Computed values

Formula	Case	Theory	Remark	Result
clean W(110)	one impact of a neutral 15 eV Ar atom, normal impact, in-plane distance from the aim point 0.87 Å for outermost-layer W and 0.84 Å for W at depth 2.1 Å, sample at 0 K, depths referenced to the topmost host atom, negative outward	r²SCAN molecular dynamics	one trajectory, not a mean	kinetic energy of the slab (at 1.3 fs) 0.00 eV; kinetic energy of the slab (at 8.9 fs) 0.00 eV; kinetic energy of the slab (at 16.6 fs) 0.00 eV; kinetic energy of the slab (at 24.4 fs) 0.00 eV; kinetic energy of the slab (at 32.9 fs) 0.17 eV; kinetic energy of the slab (at 37 fs) 0.98 eV
bare Pt(111)	one impact of a neutral 6.8 eV Xe atom, incident at 30° from the normal, on a line that passes 1.18 Å from Pt at the top and 1.58 Å from Pt at the top, slab at 0 K, depths below the host's highest atom, negative above it	r²SCAN molecular dynamics	one trajectory, not a mean	kinetic energy of the slab (at 123.2 fs) 2.34 eV; kinetic energy of the slab (at 159.2 fs) 2.01 eV; kinetic energy of the slab (at 195.2 fs) 1.43 eV; kinetic energy of the slab (at 225.2 fs) 1.61 eV; kinetic energy of the slab (at 291.2 fs) 1.62 eV; kinetic energy of the slab (at 327.2 fs) 2.05 eV